[r²SCAN] orthorhombic LiZnP3O9 (P2_12_12_1, no. 19): conduction-band effective mass = 0.52 m_0
[r²SCAN] rhombohedral Ag3ScSb3Se8 (R-3m, no. 166): mean atomic volume = 24.4 Å^3/atom
[r²SCAN] Y2Te4SO14 (P-1): EFG Vzz (S) = -1.38 ×10²¹ V/m², (Vxx − Vyy)/Vzz at the S site = 0.54, magnitude of the S quadrupole coupling constant = 2.32 MHz, highest pure quadrupole resonance frequency of sulfur = 1.21 MHz
[r²SCAN] rhombohedral NbCo3 (R-3m, no. 166): g(EF) = 0.69 per eV per atom